{"formula": "tetragonal B₂CRh₂Sm", "sg": "I4/mmm, #139", "xc": "r2SCAN meta-GGA", "mean Sm Bader volume [Å³]": 16.4, "mean Rh Bader volume [Å³]": 16.3, "mean B Bader volume [Å³]": 5.5, "mean C Bader volume [Å³]": 14.8}